Simulation summary

Within DFT-r2SCAN, BaRhF6 in R-3m is found to have a density of 5.07 g/cm³, an energy above competing phases of 5 meV/atom and a cohesive energy of 4.35 eV/atom.

Within PBEsol+DMFT at 600 K, rhombohedral CrCl₃ in R-3 (double counting: following, kelvin: 600) is found to have a magnetic ions' share of the states at the poorer edge of the gap by DMFT, taken as 0 if there is no gap or a wide band sets it of 72 % and a mean lasting moment of the Cr atoms by DMFT of 3.0 μB.

Ba2Co2O5 in C2/c (element: Co) was studied in PBEsol+U+V, where its mean U by linear response equals 7.18 eV, its mean V to the ligands by linear response equals 1.75 eV and its d share of the valence-band top by PBEsol+U+V equals 14 %.

K₂WTcO₆ in P4/mmm (transition: Néel) was studied in r2SCAN linear response, mean field, where its mean-field Néel temperature by linear response equals 1232 K.